Simulation summary

1. sapphire (Al2O3), zinc dopant on an aluminum site next to a carbon dopant on an oxygen site (ZnAl–CO), charge -1, spin 1, about C1 symmetry: DD-PBE0 on HSE06 geometries (remark: such values missed their lab check; not corrected for spin contamination) electron spin dipole-dipole part of the fine-structure parameter D 20831 MHz, absolute value of the rhombic ZFS parameter E (spin-spin part) 192 MHz
2. ZnO, nitrogen dopant on an oxygen site next to a silver dopant on a zinc site (NO–AgZn), charge +2, spin 1, about Cs symmetry: PBEsol on HSE06 geometries (remark: such values missed their lab check; not corrected for spin contamination) electron spin dipole-dipole part of the fine-structure parameter D 18024 MHz, absolute value of the rhombic ZFS parameter E (spin-spin part) 488 MHz
3. cubic diamond (C), substitutional lithium (LiC), charge 0, spin 3/2, about C3v symmetry: r2SCAN on HSE06 geometries (remark: such values missed their lab check; not corrected for spin contamination) electron spin dipole-dipole part of the fine-structure parameter D -432 MHz, absolute value of the rhombic ZFS parameter E (spin-spin part) 0.00 MHz
4. AlN, interstitial nitrogen next to an yttrium dopant on an aluminum site (N_i–Y_Al), charge +1, spin 1, about C1 symmetry: PBEsol on HSE06 geometries (remark: such values missed their lab check; not corrected for spin contamination) electron spin dipole-dipole part of the fine-structure parameter D 17757 MHz, absolute value of the rhombic ZFS parameter E (spin-spin part) 223 MHz